Calculated properties

DFT-r2SCAN run on As4KTh3 [No. 166], (0001) face finished: E_surf = 0.5 J/m^2
DFT-r2SCAN run on B3BaMo3 [No. 223], (110) face finished: E_surf = 1.1 J/m^2
r²SCAN+rVV10 run on BaIrLi [No. 129], (101) face finished: E_surf = 0.6 J/m^2
r²SCAN+rVV10 run on O6Sb2U [No. 12], (001) face finished: E_surf = 0.3 J/m^2
DFT-r2SCAN run on Pt6Sn2P [P-62m], (10-11) surface finished: E_surf = 0.8 J/m^2
DFT-PBE run on niobium trisulfide-V, (001) face (remark: perhaps lowered by a distortion) finished: E_surf = 0.0 J/m^2
DFT-PBE run on L12 lanthanum tristannide, (111) face finished: E_surf = 0.5 J/m^2
r²SCAN+rVV10 run on CuSiSr [No. 194], (0001) face finished: E_surf = 1.3 J/m^2
DFT-r2SCAN run on GaMg [No. 88], (310) face finished: E_surf = 0.7 J/m^2
optB86b-vdW run on BiCl2I [No. 12], (001) face finished: E_surf = 0.1 J/m^2
DFT-PBE run on AlB2-type magnesium diboride, (0001) face finished: E_surf = 1.9 J/m^2
r²SCAN+rVV10 run on Ga2S8Sn2Zn [No. 81], (001) face finished: E_surf = 0.1 J/m^2
DFT-r2SCAN run on BaO3Ta [No. 221], (310) face finished: E_surf = 1.2 J/m^2
DFT-r2SCAN run on B4BaRu4Th [No. 22], (110) face finished: E_surf = 1.5 J/m^2
DFT-r2SCAN run on As2BaPt2 [No. 129], (101) face finished: E_surf = 0.6 J/m^2
DFT-r2SCAN run on AcPtSi [No. 194], (10-12) face finished: E_surf = 1.0 J/m^2